DFT results

Sn3Pb3Si2 in P3m1
functional: WC
DOS near E_F (about ±0.2 eV): 0.230 states/eV per atom